At the DFT (LDA) level, the (010) face of Pb₄SSeTe₂ (C2/m, no. 12) (8.8 Å thick layer) shows a calculated minimum vertical band gap of 1.098 eV.